At the PBEsol on HSE06 geometries level, a W dopant on a Ge site (WGe) in tetragonal GeO$_{2}$ (charge +1, spin 1/2, about D2h symmetry, nucleus: Ge with 6 O at 1.87 to 1.94 Å, 3.47 Å from the atom with the most spin, mean of 4 alike) shows a quadrupole coupling eQVzz/h of ⁷³Ge of 16.9 MHz and a net spin on the atom (in its Voronoi cell) of 0.006 electrons.